Computed values

gaseous ZnCl2(thf), name: dichloro(tetrahydrofuran)zinc; r2SCAN-D4//ωB97X-D3(BJ) (remark: not checked against measurements); vertical ionization energy: 9.82 eV; adiabatic ionization energy: 9.55 eV; adiabatic electron affinity: 0.68 eV; anion vertical detachment energy: 2.12 eV
a single Ru adatom on Ru(0001), with a full layer of H in fcc hollows; transition-state theory on rev-vdW-DF2 with r2SCAN+rVV10's prefactor (remark: the same calculation in r2SCAN+rVV10 missed its lab check on barriers; the adatom is metastable, as it's lower once it enters or rearranges the surface; it has partly or wholly broken a bond of the surface; functionals disagree on its spin); rate per path of hopping in the easiest direction (25 °C): 31000 s⁻¹; rate per path of hopping in the easiest direction (100 °C): 1.1e+06 s⁻¹; rate per path of hopping in the easiest direction (250 °C): 6.9e+07 s⁻¹; rate per path of hopping in the easiest direction (400 °C): 6.7e+08 s⁻¹
Cl interstitial in low-density amorphous InGaZnO4 (5.53 g/cm³), site where it sits as a chloride ion in charge state -1, Cl bonded to two Zn atoms at 2.27 and 2.49 Å, E_F at the CBM, relative to ½Cl2; HSE06 (relaxed in HSE06) (remark: a learned potential made the glass; not checked against measurements; one site in one model; the glass itself moved as HSE06 relaxed it); formation energy (charge -1): -1.44 eV
In-Ga-O in the amorphous phase (In:Ga at. ratio 1:1), O atom (bonded to 1 In and 2 Ga at 1.84 to 2.23 Å), pristine, quenched model 3; HSE06 on r2SCAN geometries (remark: such values missed their lab check; a learned potential made the glass); quadrupole coupling C_Q of ¹⁷O: 5.59 MHz
Rh(111) with adsorbed SiH2Cl2 and no other surface species or termination layer, coverage 1.01 per nm², reacted: split into SiCl2 (on Rh) and 2 × H (on Rh), 2 Si-H bonds opened; r2SCAN+rVV10; shortest bond from adsorbate Si to surface Rh: 2.26 Å; shortest bond from adsorbate Cl to surface Rh: 2.52 Å; shortest bond from adsorbate H to surface Rh: 1.78 Å
Si(100)-(2×1), with one H on each dimer atom, reaction RuO4 → RuO3* + O* (with further changes of bonds, opening one of the surface's Si-Si bonds, with one of its O inserted into a bond of the surface), 1.18 nm² cell, gas at 10 Pa; transition-state theory on optB88-vdW//r2SCAN+rVV10 (remark: r2SCAN+rVV10 missed its lab check on sticking probabilities; a higher saddle may lie on the way; a lower, reacted state exists; a spin crossing wasn't calculated; a structure isn't fully relaxed; an electron probably moves on adsorption; an unconfirmed saddle; other bonds change too; the path was followed in a higher electronic state; with estimated vibrations); log10 of the net rate per site in s⁻¹, ignoring competing reactions (150 °C): 4.3; log10 of the net rate per site in s⁻¹, ignoring competing reactions (250 °C): 4.3; log10 of the net rate per site in s⁻¹, ignoring competing reactions (350 °C): 4.2; log10 of the net rate per site in s⁻¹, ignoring competing reactions (450 °C): 4.2
TS for gas-phase activation of HCl by PtCl2(CO) via oxidative addition to form PtHCl3(CO), S = 0 pathway; ωB97X-D3(BJ); magnitude of the imaginary frequency: 645 cm-1; Cl-Cl distance (additional bond between the two reactants): 4.59 Å; Cl-Cl Mayer bond order (additional bond between the two reactants): 0.12; total Hirshfeld charge on the first reactant's atoms: 0.06 e
gas-phase dissociative electron attachment e⁻ + MgCl(OMe) → Mg(OMe) + Cl⁻; ωB97M-V//ωB97X-D3(BJ) (remark: not checked against measurements); thermochemical threshold energy at 0 K: 1.29 eV
SiCl(CH3)3* dissociation into SiCl(CH3)2* and CH3* on Mo(110); harmonic transition-state theory on r2SCAN+rVV10//rev-vdW-DF2 (remark: the same calculation in rev-vdW-DF2 missed its lab check on barriers; the path may rise further; only an estimate, as no saddle converged; a reactant or product has no intact minimum; further bonds break past the saddle); log10 of the forward rate constant in s⁻¹ (200 °C): 7.5; log10 of the forward rate constant in s⁻¹ (300 °C): 8.2; log10 of the forward rate constant in s⁻¹ (400 °C): 8.7; log10 of the reaction probability per collision from the gas (300 °C): -1.2
HfO2 [Pca21], C on O's site, charge +3, spin 1/2, on the O site with 4 Hf at a mean 2.18 Å, about C1 symmetry, nucleus: O with 1 C at 1.39 Å and 3 Hf at 2.15 to 2.44 Å, 1.39 Å from the atom with the most spin; HSE (remark: the electron may be partly the host's own); principal ¹⁷O hyperfine value (smallest in size): 4.77 MHz; principal ¹⁷O hyperfine value (middle in size): 6.18 MHz; principal ¹⁷O hyperfine value (largest in size): -42.7 MHz; core-polarization part of the isotropic ¹⁷O hyperfine coupling: 11.6 MHz
the aqueous cleavage of the Si-C bond of Si(OH)3-CH2SiH3 (a cluster model of SiC or SiCO) by OH⁻, 4 further explicit waters, etchant at 1 mol/L, associative path; LC-ωPBE-D3(BJ)/SMD//B3LYP-D4 (remark: this method missed its lab check); Gibbs energy of the reactant complex relative to the separated reactants (25 °C): -9.3 kJ/mol; Gibbs energy of the first transition state relative to the separated reactants (Si-O forms and H transfer, 25 °C): 56.0 kJ/mol; Gibbs energy of the intermediate relative to the separated reactants (adduct, 25 °C): 33.9 kJ/mol; Gibbs energy of the second transition state relative to the separated reactants (Si-C breaks and H transfer, 25 °C): 109.0 kJ/mol; Gibbs energy of the product complex relative to the separated reactants (25 °C): -77.2 kJ/mol
non-crystalline Si3N4 with 4.3 surface NH2 and 4.3 surface NH per square nanometer, bis(cyclopentadienyl)dihydridomolybdenum adsorbed, in-plane cell area 1.16 nm²; r2SCAN+rVV10 (remark: one patch of a glass that a learned potential made; the slab has a lower form); shortest distance from the molecule's Mo to the surface's H: 2.92 Å; net Bader charge of the adsorbed molecule: 0.03 e
isolated Ir adatom at an Ni-alloyed B-type step edge on Ir(111) (Ni in alternate edge sites); GGA-PBEsol (remark: the same calculation in r2SCAN+rVV10 missed its lab check on metal adatoms; the added element's arrangement is assumed; one such structure, met by chance); adsorption energy from the free atom, once it has entered or rearranged the surface: -8.042 eV
Co(0001) with adsorbed CH3F and no other surface species or termination layer, molecularly adsorbed at 1.19 per nm²; r2SCAN+rVV10; deformation energy of the surface: 0.02 eV; deformation energy of the adsorbate: 0.01 eV; interaction energy of the deformed adsorbate and surface: -0.36 eV; nonlocal dispersion term of the adsorption energy: -0.17 eV; zero-point energy change on adsorption: 0.02 eV; highest harmonic wavenumber of the adsorbate: 3139 cm-1
single Sb atom on free-standing graphene with a divacancy co-doped by N and O alternating over its 4 rim sites; rev-vdW-DF2 on r2SCAN+rVV10 geometries (remark: the same calculation in r2SCAN+rVV10 missed its lab check); binding energy (at its deepest site, against the free atom, positive if bound): 1.27 eV; energy relative to the free atom (at the transition state for passing through): 1.03 eV; energy relative to an adatom on the pristine sheet (at its deepest site): -1.09 eV; energy relative to an adatom on the pristine sheet (at the transition state for passing through): 1.21 eV
In-site W complexed with added H near the boundary between amorphous Al2O3 and the (001) face of bixbyite In2O3, at a depth of 6.6 Å from interface 1 in bixbyite In2O3; r²SCAN (remark: one site in one model; the passivant doesn't stay bonded at the defect; an unsure charge correction; not checked against measurements); passivation reaction energy (negative if exothermic) exchanging atoms with H2 molecules (Fermi level at mid-gap of bixbyite In2O3): -0.87 eV